Calculated properties

- Bi₂O₂Se in I4/mmm, #139: PBEsol+D3(BJ) calculated band-gap energy 0.51 eV
- Mo2SeS3, sheet, +1.6% uniaxial strain along a shortest lattice vector: DFT-PBEsol E_vac − E_VBM 5.80 eV
- MoSSe in P-6m2, -0.8% uniaxial strain along [1-100]: CHGNet 0.3.0+D3(BJ) (machine-learned potential) energy difference ΔE with respect to the unstrained lattice 0.437 meV atom⁻¹, uniaxial stress (tension positive) -0.965 GPa
- SiCO4 in P63mc: DFT-r2SCAN calculated band-gap energy 6.27 eV